| crystal | symmetry | system | method | result |
|---|---|---|---|---|
| BeCd2Te3 | P3m1 | +1.2% biaxial strain in the (0001) plane | DD-r2SCANH+SOC | computed Eg (direct) 1.974 eV |
| Br3PSr3 | #221 | - | r2SCAN+SOC | computed Eg (direct) 1.850 eV |
| Ga2N6ScY3 | #156 | - | HSE06 | computed Eg (direct) 2.265 eV |
| Cd2Se4TeZn3 | #160 | - | HSE06 | computed Eg (direct) 0.751 eV |
| Ag2GeHgS4 | #121 | -3% biaxial strain in the (001) plane, other dimensions held | HSE06 | computed Eg (direct) 1.429 eV; energy difference ΔE with respect to the unstrained lattice 17.50 meV/atom; mean in-plane stress (negative in compression) -4.284 GPa |
| Cd3S2Se4Zn3 | #156 | - | LDA | computed Eg (direct) 0.583 eV |
| Cd2K2Li2SSe3 | #5 | on the lattice of Rb2Li2Cd2Se3S | r2SCAN | computed Eg (direct) 2.047 eV |
| BiBrCaS2 | #12 | +3% biaxial strain in the (010) plane | LDA | computed Eg (direct) 2.028 eV |
| LiPdTiTl | #216 | - | BEEF-vdW | computed Eg (direct) 0.867 eV |
| HgS8Zn7 | #156 | - | TASK | computed Eg (direct) 2.171 eV |
| Al5N2P3 | R3m | on the lattice of Ga5N2P3 | HSE06 | computed Eg (direct) 0.796 eV |
| C3Ge2Si | #44 | - | HSE06 | computed Eg (direct) 2.583 eV; harmonic average of the effective mass of holes over crystal directions 0.311 m0 |